| crystal | space group | system | theory | remark | result |
|---|---|---|---|---|---|
| Ge1 Pt2 Si1 | No. 26 | - | DFT (PBE) | without LO-TO splitting | highest phonon wavenumber at q = 0 (without LO–TO splitting) 377 cm-1 |
| B1 Co1 Fe1 | No. 8 | under uniaxial strain of +1.6% in the [010] direction | DFT (PBE) | - | theoretical band-gap energy 0.0 eV |